Simulation summary

formula, space group, case, method, remark, result
C49-TiSi2, -, -, SevenNet-0 (machine-learned potential), -, lowest zone-center optical phonon frequency (negative if imaginary) 102.1 cm^-1
Au2Al2Se3S, Pm, -, rVV10, -, lowest zone-center optical phonon frequency (negative if imaginary) 41.14 cm^-1
Ag2HgSnSTe3, "Cm, #8", at p = 6 GPa, DFT (PBEsol), -, lowest zone-center optical phonon frequency (negative if imaginary) -27.47 cm^-1
BeGaAlSe4, I-4, +0.8% biaxial strain in the (001) plane, DFT (PBEsol), -, lowest zone-center optical phonon frequency (negative if imaginary) 90.94 cm^-1
ScSbSe3, "P2_1/m, #11", [100] axis strained uniaxially by -2%, PET-OMAD-S+D3(BJ) (machine-learned potential), -, lowest zone-center optical phonon frequency (negative if imaginary) 55.30 cm^-1
LuTaO4, "P2/c, #13", -, PET-MAD-S 1.6 (machine-learned potential), -, lowest zone-center optical phonon frequency (negative if imaginary) 99.55 cm^-1
TiNiRu5, "P4/mmm, #123", -, HSE12, -, lowest zone-center optical phonon frequency (negative if imaginary) 61.26 cm^-1
ScAl4As5, "I-4, #82", -, SevenNet-l3i5 (machine-learned potential), -, lowest zone-center optical phonon frequency (negative if imaginary) 79.80 cm^-1
wurtzite InP, P63mc, "-2.4% uniaxial strain along [11-20], other dimensions held", r2SCAN meta-GGA, -, lowest zone-center optical phonon frequency (negative if imaginary) 51.57 cm^-1
PbP, "C2/m, #12", -, r²SCAN+rVV10, -, lowest zone-center optical phonon frequency (negative if imaginary) -51.03 cm^-1
FrPtF6, R-3m, "+2% biaxial strain in the (0001) plane, other dimensions held", PET-MAD-S 1.6 (machine-learned potential), doubtful: it relaxed to a cell whose proportions differ from the given one's by over 8%, lowest zone-center optical phonon frequency (negative if imaginary) 55.97 cm^-1
NaHgBiBr3Cl3, "P1, #1", -, r2SCAN meta-GGA, -, lowest zone-center optical phonon frequency (negative if imaginary) 30.50 cm^-1; mean clamped-ion dielectric constant 3.365; polarization-averaged long-wavelength refractive index 1.835
CuAu-ordered AgInS2, -, -, DFT (PBEsol), -, lowest zone-center optical phonon frequency (negative if imaginary) 38.28 cm^-1
CuF3, "P6_322, #182", -, r2SCAN meta-GGA, -, lowest zone-center optical phonon frequency (negative if imaginary) 168.8 cm^-1
V2GaC, "R3m, #160", -, r2SCAN meta-GGA, -, lowest zone-center optical phonon frequency (negative if imaginary) 124.8 cm^-1
KAgH2, "C2/m, #12", -, DFT (PBEsol), -, lowest zone-center optical phonon frequency (negative if imaginary) 36.18 cm^-1